Calculated properties

- ordered In$_{0.8}$Al$_{0.2}$P$_{0.2}$As$_{0.8}$ (I-4m2), Zn$_{\mathrm{In}}$ defect (next to 2 As and 2 P), 1 in 12: DFT-PBEsol (remark: doubtful: it relaxed to a cell whose proportions differ from the given one's by over 8%) substitution energy 0.6 eV
- SrPd3CuAg (P63/mmc): revTPSS density of states within about 0.4 eV of the Fermi level 0.451 states/eV per atom
- PtS$_4$Se$_4$Sn$_3$ (Pm), neutral V$_{\mathrm{S}}$ defect (site 1 of 4), 24-atom cell: HSE06+D3(BJ) theoretical widest gap near the Fermi level 1.491 eV, theoretical gap between filled and empty levels 1.491 eV
- tetragonal MnO$_4$V$_2$ (I4$_1$/amd), Pb$_{\mathrm{V}}$ defect, 1 in 8: HSE12s (remark: not the ground state) net spin moment of the cell 33 μB, largest spin moment on one atom 4.329 μB
- Cd2Hg2SSe3 (Amm2): DFT-PBEsol volume 28 Å³ per atom
- ordered Ge$_{0.125}$Si$_{0.875}$ (P2/c), neutral V$_{\mathrm{Si}}$ defect (site 4 of 4), 32-atom cell, Si-rich: DFT (LDA) (remark: doubtful: it includes the strain energy of another functional's geometry) defect formation energy 4.0 eV
- TiCuAl (Amm2), Li substituting for Cu (site 2 of 3), 1 in 12: DFT (r2SCAN) lattice constant a 8.087 Å, lattice constant b 5.065 Å, lattice constant c 8.549 Å, mean distance from the doped site to its 6 nearest neighbours 2.509 Å, change in volume per atom 0.596 %
- In7GaSe5S3 (Pm), sheet, 1 layer: r2SCAN+rVV10 mean electron mass 0.22 electron masses